Calculated properties

Within AM05, Co3N (P6322) (-2.25% biaxial strain in the (11-20) plane) is found to have a net magnetic moment of 0.59 μB/atom.

intermetallic CrRh2Sn (I4/mmm) (+1% uniaxial strain parallel to [110]) was studied in r2SCAN, where its net magnetic moment equals 0.00 μB/atom.

Within r2SCAN, intermetallic Mo8FeW (P-1) (remark: not the ground state) is found to have a net magnetic moment of 0.29 μB/atom.

antiperovskite Mn3HgN was studied in MS2 (remark: not the ground state), where its net magnetic moment equals 2.06 μB/atom.

V2NbFe (P4/mmm) was studied in r2SCAN (remark: doubtful), where its net magnetic moment equals 0.05 μB/atom.

intermetallic CoW (Pm-3m) was studied in LDA (remark: not the ground state), where its net magnetic moment equals 0.00 μB/atom.

In the lab, unstrained MnAlGe (Cu2Sb type, P4/nmm) shows a saturation moment per atom of 0.567 μB. Within LDA, Cu2Sb-type MnAlGe (-1% biaxial strain parallel to (110)) is found to have a net magnetic moment of 0.60 μB/atom.

MnAuF6 (manganese gold fluoride) (R-3) was studied in PBEsol, where its net magnetic moment equals 0.25 μB/atom.

Experiment gives Co2FeSi (Fm-3m) a saturation moment per atom of 1.5 μB (L2_1 Heusler). Co2FeSi (Fm-3m) was studied in r2SCAN, where its net magnetic moment equals 1.50 μB/atom.

Fe3Se (iron selenide) (Cmcm) was studied in LDA, where its net magnetic moment equals 1.97 μB/atom.

intermetallic MnAgZnIn (P4mm) was studied in LDA (remark: doubtful: it relaxed to a cell whose proportions differ from the given one's by over 8%), where its net magnetic moment equals 0.56 μB/atom.

Within optB88-vdW, intermetallic Co2PtNi2 (C2/m) is found to have a net magnetic moment of 1.00 μB/atom.

Within r2SCAN+rVV10, Co3Si2 (cobalt silicide) (R-3m) is found to have a net magnetic moment of 0.32 μB/atom.

Within LDA, VS2 (vanadium sulfide) (Pa-3) is found to have a net magnetic moment of 0.99 μB/atom.

intermetallic VCuPd2 (I-4m2) was studied in PBEsol, where its net magnetic moment equals 0.26 μB/atom.

Within r2SCAN, intermetallic Nb5Fe (P4/mmm) (remark: doubtful) is found to have a net magnetic moment of 0.06 μB/atom.